Computed values

Cs1 F6 Li1 Ti1 (P312)
functional: HSE06+BSE
binding energy E_bind of the lowest momentum-direct exciton: 3.744 eV
energy of the lowest optically active exciton: 4.186 eV
index of refraction at 589 nm (excitons included): 1.589

BaSrLaCa3 (I4/mmm)
functional: DFT-PBEsol
longitudinal wave speed cL in a polycrystal: 3.061 km/s
isotropic aggregate VS: 1.747 km/s
elastic-constant Debye temperature TD: 164.0 K

Cd2 Se1 Te2 Zn1 (I-4m2)
functional: DFT (LDA)
remark: without LO-TO splitting
highest-frequency Γ mode without LO–TO splitting: 193 cm-1

Br6 Ca1 Na2 Pb1 (R3)
functional: DFT-PBEsol
c33: 28.46 GPa
c44: 9.60 GPa
Poisson's ratio (Voigt–Reuss–Hill average): 0.346
longitudinal wave speed cL in a polycrystal: 2.762 km/s
isotropic aggregate VS: 1.341 km/s
elastic-constant Debye temperature TD: 141.8 K

Cd2 Se1 Te1 (P-4m2), -0.75% uniaxial strain along [001]
functional: DFT-PBEsol
elastic strain energy: 0.136 meV atom⁻¹
uniaxial normal stress (compression negative): -0.179 GPa

L12 NbCo3 (Pm-3m)
functional: WC
atomic volume: 12 A^3/atom

B4 Mg1 Y1 (P6/mmm), 1 + 1 superlattice
functional: r2SCAN+SOC
ρλ along the c-axis: 26.88 10⁻¹⁶ Ω m²

Au1 Ni1 Sn1 (I4/mmm), -1.5% uniaxial strain along [100]
functional: SevenNet-0 (machine-learned potential)
atomic volume: 18 A^3/atom